First-principles data

Crystal & Symmetry & Case & Theory & Remark & Result \\
\hline
NiAg$_{2}$ & No. 139 & - & r2SCAN & without LO-TO splitting & ω$_{max}$(Γ) 210 1/cm \\
Lu4S4TeSe & C2/m & - & PET-MAD-S 1.6 (machine-learned potential) & without LO-TO splitting & ω$_{max}$(Γ) 326 1/cm \\
NaBa2CsCl6 & R3 & - & PBEsol & without LO-TO splitting & ω$_{max}$(Γ) 218 1/cm \\
PtAu$_{5}$ & No. 65 & -3.6% biaxial strain in the (100) plane & EAM (force field) & without LO-TO splitting & ω$_{max}$(Γ) 146 1/cm \\
MgAl$_{2}$Ge$_{2}$ & No. 164 & - & SevenNet-0 (machine-learned potential) & - & lowest optical-branch frequency at the BZ center (negative for an imaginary mode) 67.58 1/cm \\
CuSnGe$_{2}$O$_{6}$ & No. 146 & - & MACE-MPA-0 (machine-learned potential) & doubtful: it includes the strain energy of another functional's geometry & E$_{form}$ -1.42 eV/atom \\
ZrNbAl$_{6}$ & No. 12 & - & PBEsol & - & K$_{0}$ 120 GPa \\
HfNb$_{3}$PtIn & No. 1 & - & PET-MAD-S 1.6 (machine-learned potential) & - & E$_{form}$ -0.30 eV/atom \\